Calculated properties

Formula  Space group  System  Theory  Remark  Result  experimental value
CuHgSbSe3  Cmc2_1  -  r2SCAN meta-GGA  -  calculated smallest direct band-gap energy Eg,dir 0.85 eV  -
tetravanadium heptoxide  I-4  -  DFT (PBE)  -  net magnetization 0.00 μ_B/atom  -
CuFeF5  P2/m  -  DFT (PBE)  -  volume 15.3 Å^3/atom  -
RbPdAuCl4  P2_1/c  -  r2SCAN+rVV10  -  crystal density 4.67 g/cm3; energy relative to the most stable decomposition products 89 meV/atom; cohesive energy of the solid 3.07 eV per atom  -
Zr4Al3  P6/mmm  -  r2SCAN meta-GGA  -  G-modulus 87 GPa; Young's modulus E 207 GPa  -
tetraphosphorus nonaoxide  R-3c  -  r2SCAN+rVV10  -  ΔHf -2.05 eV per atom  -
Ti2Co  Fd-3m  -  r2SCAN meta-GGA  -  largest atomic magnetic moment 0.83 Bohr magnetons; magnetization 0.00 T; absolute DOS spin polarization at EF 0.0 %; min(E_non-FM) − EFM -14 meV per magnetic atom  -
RbScCl3  P63/mmc  -  HSEsol  -  crystal density 2.93 g/cm3; energy relative to the most stable decomposition products 17 meV/atom  -
RbNaO  P4/nmm  -  G0W0 with the Bethe-Salpeter equation (from r2SCAN)  estimated for the indirect exciton, with the direct one at 4.34 eV  calculated Eg^opt (G0W0+BSE) 4.21 eV  -
Mn2Ni3Ge3  P6_3/mcm  -  r2SCAN meta-GGA  -  net magnetization 0.98 μ_B/atom  -
Pr2FeAlO6  I4/mmm  -  r2SCAN meta-GGA  4f moments left out  largest atomic magnetic moment 3.84 Bohr magnetons; magnetization 0.00 T; min(E_non-FM) − EFM -95 meV per magnetic atom  -
YBiTeSe2  R3m  -  r2SCAN+rVV10  -  E_exf 23.8 meV/Å²  -
LuHfNbO6  Cc  -  HSE06 hybrid DFT  -  ΔHf -3.33 eV per atom  -
Li2Fe5S8  C2  -  r2SCAN meta-GGA  -  largest atomic magnetic moment 3.38 Bohr magnetons; magnetization 0.15 T  -
ditantalum nitride  Pnnm  -  DFT (PBE)  -  crystal density 15.47 g/cm3; energy relative to the most stable decomposition products 32 meV/atom; cohesive energy of the solid 8.06 eV per atom; DOS at the Fermi level 0.43 per eV per atom  Ta2N (P63/mmc): cohesive energy 7.98 eV per atom (atomization enthalpy at 298 K, thermochemical cycle); Ta2N (hexagonal, P63/mmc): density 15.86 g/cm³ (theoretical (X-ray) density)
Li2MnFe2O5  P1  -  r2SCAN meta-GGA  -  ΔHf -1.91 eV per atom  -
LiMgAlF6  P2  ion: Li, by: vacancy, directions: 1  r2SCAN (on a learned potential's structures, which DFT didn't relax again where its forces were small, with any size correction from that potential's own relaxations)  -  Li migration energy Em (vacancy mechanism) 0.56 eV  -
LiMoF4  I41md  transition: Néel  r2SCAN+U fit to orders, Monte Carlo  -  antiferromagnetic ordering temperature T_N by total-energy mapping 2 K  -
Cu2NiSiO5  C2/m  -  r2SCAN+U  -  ΔHf -1.65 eV per atom  -
Sr2Ca2Bi2O  I4/mmm  -  r2SCAN meta-GGA  -  bulk modulus 45 GPa  -
KGeH3  P21/m  -  r2SCAN meta-GGA  -  ΔHf -0.18 eV per atom  -
KRuO3  R-3m  -  r2SCAN meta-GGA  -  net magnetization 0.00 μ_B/atom  -
Pb3SiO5  R3  -  r2SCAN+rVV10  -  net magnetization 0.00 μ_B/atom  -
vacancy-ordered double perovskite cesium zirconium bromide  Fm-3m  -  G0W0@r2SCAN, before the exciton  -  calculated G0W0 band gap without excitonic effects 5.15 eV  -